When the Si-rich antiphase boundary on (1 1 1) with displacement vector 1/2[1 0 0] in fluorite NiSi2 is calculated with DFT-PBEsol (remark: not checked against measurements), the antiphase boundary energy (at the chemical potential of elemental Si) is 0.715 J/m².

When the a fault with a vector of about [0 -0.5 0.33], which began as the Mo-rich antiphase boundary on (0 0 1) with displacement vector 1/3[0 0 1] in C11b MoSi2 is calculated with RPBE (remark: not checked against measurements; it slid to another displacement vector as it relaxed), the antiphase boundary energy (at the chemical potential of elemental Si) is 1.852 J/m².

We ran DFT-r2SCAN on the a fault with a vector of about [0.67 -0.33 0.16], which began as the Al-rich antiphase boundary on (1 1 1) with displacement vector 1/2[1 -1 1] in CsCl-type IrAl (remark: not checked against measurements; it slid to another displacement vector as it relaxed) and found that its antiphase boundary energy (at the chemical potential of elemental Al) is -0.226 J/m².

When the Al-rich (1 0 0) antiphase boundary with displacement vector 1/2[1 -1 1] in CsCl-type NiAl is calculated with DFT-PBEsol (remark: not checked against measurements), the antiphase boundary energy (at the chemical potential of elemental Al) is 0.253 J/m².

When the Ru-rich (2 1 0) antiphase boundary with displacement vector 1/2[1 -1 1] in CsCl-type RuAl is calculated with DFT-PBEsol (remark: not checked against measurements), the antiphase boundary energy (at the chemical potential of elemental Al) is 1.605 J/m².

When the Sc-rich antiphase boundary on (1 0 0) with displacement vector 1/2[1 -1 1] in CsCl-type ScAl is calculated with DFT-r2SCAN (remark: not checked against measurements), the antiphase boundary energy (at the chemical potential of elemental Al) is 1.254 J/m².

We ran RPBE on the antiphase boundary on (1 1 0) with displacement vector 1/2[1 -1 0] in L12 Al3Lu (remark: not checked against measurements) and found that its antiphase boundary energy is 0.546 J/m².